Crystal & System & Method & Remark & log10 of the reaction rate per free site in s⁻¹ from the gas phase at 1 Torr and 25 °C & log10 of the reaction rate per free site in s⁻¹ from the gas phase at 1 Torr and 250 °C & log10 of the reaction rate per free site in s⁻¹ from the gas phase at 1 Torr and 600 °C & log₁₀[k(25 °C)/s⁻¹] for reaction from the adsorbed complex & log₁₀[k(250 °C)/s⁻¹] for reaction from the adsorbed complex & log₁₀[k(600 °C)/s⁻¹] for reaction from the adsorbed complex \\
\hline
silicon (100)-(2×1) surface whose dimers each carry one NH$_2$ and one H, with NH$_2$ always on the same side of the row & etch step (*Si)2(*SiH)Si(NH2) + HF(g) → (*Si)2(*SiH)SiF + NH3(g) (HF replacing NH2), computational cell spanning 1.18 nm² in the surface plane & transition-state theory on RPBE//r2SCAN+rVV10 & r2SCAN+rVV10 missed its lab check on barriers & -0.4 & 0.6 & 1.2 & 2.7 & 6.9 & 9.1 \\